Within PBEsol+SOC, a lead atom occupying a strontium lattice site (Pb(Sr)) in tetragonal SrCuO2 (1 out of 8) is found to have a density of states within about 0.4 eV of the Fermi level of 0.274 states/eV per atom. A neutral Ni vacancy (next to 7 Ni, 2 Pd and 3 Pt) in PtPdNi3 in C2/m (30-atom cell, from the pure elements) was studied in DFT-PBEsol, where its formation energy equals 1.48 eV. Sb6SSe3Te5 in Cm was studied in DFT (LDA) (remark: doubtful: it includes the strain energy of another functional's geometry), where its formation energy equals -0.16 eV/atom. A bismuth atom occupying a silicon lattice site (Bi(Si)) in Ca2GeSiN4 in #82 (1 out of 4) was studied in revM11 (remark: doubtful), where its theoretical widest gap near the Fermi level equals 5.702 eV. Neutral antisite magnesium on the lanthanum sublattice (Mg(La)) in SrMgLaIn in #216 (relative to the pure elements, supercell of 32 atoms) was studied in r2SCAN-L (remark: doubtful: it includes the strain energy of another functional's geometry), where its formation energy equals 0.76 eV. Within DFT-PBEsol, a silver atom occupying a nickel lattice site (Ag(Ni)) (site 4 of 5) in CoPd2Ni5 in #160 (Ag doping level: 20%) is found to have a density of states within about 0.4 eV of the Fermi level of 1.297 states/eV per atom, a spin polarisation near the Fermi level of -61.49 %, a net spin moment of the cell of 4.741 μB and a largest spin moment on one atom of 1.854 μB. Within HSE06+D3(BJ), a lead atom occupying a lithium lattice site (Pb(Li)) in Li2H6PtO6 in #147 (1 out of 6) is found to have a theoretical widest gap near the Fermi level of 2.288 eV, a theoretical gap between filled and empty levels of 0.000 eV, a net spin moment of the cell of 1 μB and a largest spin moment on one atom of 0.207 μB. Within DFT-PBEsol, a zinc atom occupying a copper lattice site (Zn(Cu)) (site 2 of 2) in Rb2Cu2TiTe4 in #21 (1 out of 8) is found to have a substitution energy of 0.46 eV. Within PET-OMat-S (machine-learned potential), CuCo2Sn2 in #51 is found to have a bulk modulus of 129 GPa. A selenium atom occupying a sulfur lattice site (Se(S)) (site 1 of 3) in Ge2Sb4S3Te5 in #8 (1 out of 9) was studied in DFT-HSE06, where its theoretical gap between filled and empty levels equals 0.109 eV. Within GFN1-xTB (tight binding), Mo substituting for W (site 2 of 2) in TaNbW2Se8 in P3m1 (1 in 8) is found to have a density of states within about 0.4 eV of the Fermi level of 0.536 states/eV per atom. Within DFT-PBEsol, neutral antisite titanium on the scandium sublattice (Ti(Sc)) in LiScTi2O6 in #26 (40-atom supercell) is found to have a net spin moment of the cell of 1 μB and a largest spin moment on one atom of 0.443 μB. Within DFT-HSE06, a SrMg2Ag4(100) slab in #139 (3.6 Å thick film) is found to have a work function of 4.17 eV. A neutral vacancy on the bismuth sublattice (V(Bi)) in CaRuBi2O8 in #10 (relative to the pure elements, supercell of 24 atoms) was studied in DFT (LDA) (remark: doubtful: it includes the strain energy of another functional's geometry), where its formation energy equals 6.36 eV. The (110) face of RuB (ruthenium monoboride) in #109 (4.0 Å thick film) was studied in DFT-HSE06, where its ionization potential equals 5.07 eV. Within DFT-HSE06, a TiNbO4(100) slab in #51 (3.9 Å thick film) is found to have a magnetic moment of 0.17 μB/atom. Within DFT-PBEsol, V substituting for Nb (next to 2 Hf, 10 Nb and 2 Ti) in HfTiNb6 in Cmmm (1 in 24) is found to have a density of states within about 0.4 eV of the Fermi level of 1.504 states/eV per atom. An yttrium atom occupying a hafnium lattice site (Y(Hf)) in 1T-hafnium(IV) telluride (1 out of 9) was studied in DFT-HSE06 (remark: doubtful), where its density of states within about 0.4 eV of the Fermi level equals 0.146 states/eV per atom. A (0001) surface slab of CrAl3 (thickness of about 9 Å, with substitution of the outermost Al by In) was studied in MS0, where its magnetic moment equals 0.73 μB/atom. Within TPSS, VInO3 in #161 is found to have a magnetic moment of 0.40 μB/atom. Within DFT-HSE06, a Cs2PbBr4(100) slab in #12 (18.7 Å thick film) is found to have a theoretical band gap of 3.67 eV. Within PET-OMat-S (machine-learned potential), a vanadium atom occupying a tantalum lattice site in AlB2-type tantalum diboride in #191 (1 out of 8) is found to have a substitution energy of -0.24 eV. A molybdenum atom occupying a vanadium lattice site (Mo(V)) in CaPd3V4O12 in #204 (1 out of 8) was studied in SCAN+rVV10 (remark: doubtful: it includes the strain energy of another functional's geometry), where its substitution energy equals 1.62 eV. A gold atom occupying a copper lattice site (Au(Cu)) (next to 4 Ag, 4 Ni and 4 Sn) in Ni3Ag7Cu2Sn4 in #6 (1 out of 4) was studied in SOGGA11, where its density of states within about 0.4 eV of the Fermi level equals 0.443 states/eV per atom.